## B2H6 on hydroxylated bixbyite Y2O3(111) with 3.1 bridging OH per nm², coverage 0.52 per nm², reacted: split into BH4 (on Y) and BH2 (on O), 2 B-H bonds opened
RPBE-D3//r2SCAN+rVV10 results
remark: not checked against measurements; other products may be lower
energy change on reactive adsorption of the gas-phase molecule (negative if exothermic): -2.08 eV

## freestanding (001)-oriented HfO2 thin film 2 cation layers thick, cut from the ferroelectric orthorhombic Pca2_1 phase, polar axis along c, 2 × (O → 2 F) per face per 26 Å² cell, face polarity as cut
r2SCAN+rVV10 results
remark: not checked against measurements; the film left that phase as it relaxed, and what it became depends on the search; the k-mesh can miss a band edge
ionization potential of the positively poled surface: 7.85 eV
IP (P⁻ surface): 7.84 eV
Eea (positively polarised face): 2.55 eV
electron affinity (EA) on the face with negative polarisation charge: 2.55 eV
computed VBM–CBM gap (counting any surface states): 5.30 eV

## gas-phase reaction MoO2Br2 + SiH3NHSiH3 → MoO2(N(SiH3)2)Br + HBr, second reactant: a molecular model of an imide bridge; surface modeled: silicon nitride
ωB97M-V//ωB97X-D3(BJ) results
remark: not checked against measurements
ΔH‡ (298 K, singlet path, vs. separated reactants): 67.2 kJ mol⁻¹

## amorphous SiO2 with 4.1 OH per nm², reaction Mo(cht)(CO)3 → Mo(cht)(CO)2* + CO (Mo(cht)(CO)3 = tricarbonyl(cycloheptatriene)molybdenum) at a full inhibitor layer of acetic acid (bound by AcOH + OH* → C2H3O2* + H2O; 3.4 per nm²), less one molecule per cell,, 1.45 nm² cell, gas at 10 Pa
transition-state theory on rev-vdW-DF2//r2SCAN+rVV10 results
remark: not checked against measurements; from a constrained structure, not a true saddle; one patch of a glass that a learned potential made; the slab has a lower form; with estimated vibrations
base-10 logarithm of the per-site net rate in s⁻¹ at 150 °C, assuming no competing reactions: -20.9
base-10 logarithm of the per-site net rate in s⁻¹ at 250 °C, assuming no competing reactions: -17.1
base-10 logarithm of the per-site net rate in s⁻¹ at 350 °C, assuming no competing reactions: -14.6

## aqueous cleavage of the Si-O bond of Si(CH3)3-OSi(OH)3 (a cluster model of a silylated oxide or low-k film) by acid hydrolysis with H3O⁺, 3 additional explicit water molecules, 1 M etchant, direct pathway without adduct formation
ωB97M-V/SMD//B3LYP-D4 results
remark: this method missed its lab check; probably too high, as the hydronium must stay beside the bond
ΔE_elec of the reactant complex vs. separated reactants: -48.2 kJ mol⁻¹
electronic energy of the transition state relative to the separated reactants (Si-O forms, Si-O breaks and H transfer): 30.1 kJ/mol
product complex (PC) electronic energy relative to infinitely separated reactants: -26.4 kJ mol⁻¹

## gas-phase reaction Sn(iPr)(NMe2)3 + NH3 → Sn(NH2)(NMe2)3 + C3H8
transition-state theory on r2SCAN-D4//PBE0-D3(BJ) results
remark: not checked against measurements; the barrier from the reactants' complex may be much higher
log10 of the pseudo-first-order rate constant in s⁻¹ at 100 Pa of co-reactant and 200 °C: -14.1
log10 of the pseudo-first-order rate constant in s⁻¹ at 100 Pa of co-reactant and 300 °C: -11.1
log10 of the pseudo-first-order rate constant in s⁻¹ at 100 Pa of co-reactant and 400 °C: -9.0

## Hf(OMe)4 adsorbed on Si0.5Ge0.5(100)-(2×1), with one H on each dimer atom, coverage 0.82 per nm², reacted: its Hf on 1 Ge, 1 of its O on 1 Si, inserted into a surface bond, and in the surface 1 Ge-Si bond opened
RPBE-D3//r2SCAN+rVV10 results
remark: not checked against measurements; one random arrangement of the alloy; counts from the monomer, though the vapour can be largely dimers; other products may be lower
energy change on reactive adsorption of the gas-phase molecule (negative if exothermic): -0.42 eV

## NiSi(010) surface without adsorbates (Pnma indexing, shortest axis b), etch step CCl4(g) → CCl2 (on 2 Ni) + 2 Cl (each on 1 Si), where the CCl2 is held only through its Cl, with no bond from its C to the surface (CCl4 breaking its C-Cl bond), 1.13 nm² surface cell
transition-state theory on rev-vdW-DF2//r2SCAN+rVV10 results
remark: not checked against measurements; the surface is metastable, as it has a lower form
log10(k/s⁻¹) from the adsorbed state at 25 °C: 10.8
log10(k/s⁻¹) from the adsorbed state at 250 °C: 11.6
log10(k/s⁻¹) from the adsorbed state at 600 °C: 12.1

## the gas-phase reaction HfCl3(OEt) → HfHCl3 + MeCHO
ωB97M-V//PBE0-D3(BJ) results
remark: not checked against measurements
ΔrH(298 K): 262.8 kJ mol⁻¹
reaction free energy at 298 K and 1 bar: 215 kJ mol⁻¹
reaction free energy at 500 K and 1 bar: 179 kJ mol⁻¹
reaction free energy at 700 K and 1 bar: 144 kJ mol⁻¹

## P substituting for W at the (114)[1-10] symmetric tilt grain boundary in C11b WSi2, most stable site, one solute atom per 0.82 nm²
r2SCAN results
solute-to-nearest-Si distance for the P solute: 2.22 Å
solute-to-nearest-W distance for the P solute: 2.60 Å
Bader charge on the P solute atom: -1.28 e
V_Vor(P solute): 14.0 Å3

## gas-phase reaction cyclo[C(CH3)(SiH3)CHCHCHCH] → cyclo[C(CH2)CHCHCHCH] + SiH4
transition-state theory on PBE0-D3(BJ) with Lindemann falloff results
remark: the same calculation in ωB97M-V missed its lab check on main-group rates
log10 of the first-order rate constant in s⁻¹ at 300 °C under 100 Pa of N2: -12.6

## Cu substituting for Si at the coincidence interface of Si-terminated CoSi2(111) with Ta-terminated WC-type TaN(0001), one solute atom per 0.86 nm², matched at 7:12 surface cells, rotated by 10.9°, TaN strained by -2.2% and -2.2%
RPBE results
remark: the same calculation in r2SCAN missed its lab check; an idealized interface, with no sites tried inside the TaN; the conductor would break within itself first
Rice-Wang change in cleavage work per impurity atom (negative when embrittling), impurity left on the CoSi2 side of the cleaved interface: 0.49 eV